Simulation summary

compound & space group & method & smallest direct bandgap in single-shot GW (G₀W₀) with spin–orbit effects [eV] & calculated offset of the smallest direct gap above the band gap in G0W0 with SOC [eV] \\
\hline
SiSe & Pmna & G0W0 from r2SCAN (with r2SCAN's spin-orbit coupling added) & 1.66 & 0.00 \\
clinohedrite (CaZnSiO4·H2O) & - & G0W0 from r2SCAN (with r2SCAN's spin-orbit coupling added) & 6.83 & 0.00 \\
Hg2CdSeS2 & Cm & G0W0 from r2SCAN (with r2SCAN's spin-orbit coupling added) & 0.50 & 0.00 \\
Mg3V2O8 & Cmce & G0W0 from r2SCAN & 5.86 & 0.00 \\
LaSe2 & P2_1/c & G0W0 from r2SCAN (with r2SCAN's spin-orbit coupling added) & 1.47 & 0.64 \\
Au2InAlO4 & P-3m1 & G0W0 from r2SCAN (with r2SCAN's spin-orbit coupling added) & 2.90 & 1.70 \\
VO(PO4) & P4/nmm & G0W0 from r2SCAN & 3.81 & 0.28 \\
Sr3B2S6 & C2/c & G0W0 from r2SCAN (with r2SCAN's spin-orbit coupling added) & 4.22 & 0.02 \\
thortveitite-type In2Ge2O7 & C2/m & G0W0 from r2SCAN (with r2SCAN's spin-orbit coupling added) & 4.49 & 0.00 \\
CaAl2As2O7 & R32 & G0W0 from r2SCAN (with r2SCAN's spin-orbit coupling added) & 7.09 & 0.07 \\
Sr4Nb2O9 & P6_3/m & G0W0 from r2SCAN (with r2SCAN's spin-orbit coupling added) & 6.27 & 0.09 \\
MgP2 & P2_1/c & G0W0 from r2SCAN & 1.85 & 0.03 \\
BiInSe3 & R3m & G0W0 from r2SCAN (with r2SCAN's spin-orbit coupling added) & 0.62 & 0.07 \\
HgCd2Te3 & Cc & G0W0 from r2SCAN (with r2SCAN's spin-orbit coupling added) & 0.78 & 0.00 \\
AgMg2AlSe4 & I-42m & G0W0 from r2SCAN (with r2SCAN's spin-orbit coupling added) & 3.46 & 0.04 \\
ScInS3 & I4_1/amd & G0W0 from r2SCAN (with r2SCAN's spin-orbit coupling added) & 2.84 & 0.00 \\
ZnGa2GeN4 & Pmn2_1 & G0W0 from r2SCAN (with r2SCAN's spin-orbit coupling added) & 3.41 & 0.00 \\
ordered Ga0.75Al0.25N & Pmn2_1 & G0W0 from r2SCAN (with r2SCAN's spin-orbit coupling added) & 4.19 & 0.00 \\
InVO4 & I-4 & G0W0 from r2SCAN (with r2SCAN's spin-orbit coupling added) & 5.82 & 0.11 \\
Bi4Se3S3 & Pmc21 & G0W0 from r2SCAN (with r2SCAN's spin-orbit coupling added) & 1.19 & 0.00 \\
BaCdS2 & Pnma & G0W0 from r2SCAN (with r2SCAN's spin-orbit coupling added) & 3.17 & 0.00 \\
Ag3Hg2In3Te8 & P-4 & G0W0 from r2SCAN (with r2SCAN's spin-orbit coupling added) & 0.37 & 0.00 \\
Cd4ZnTe5 & I-4 & G0W0 from r2SCAN (with r2SCAN's spin-orbit coupling added) & 1.63 & 0.00 \\
Ca3Ga2P4 & C2/c & G0W0 from r2SCAN (with r2SCAN's spin-orbit coupling added) & 2.11 & 0.10 \\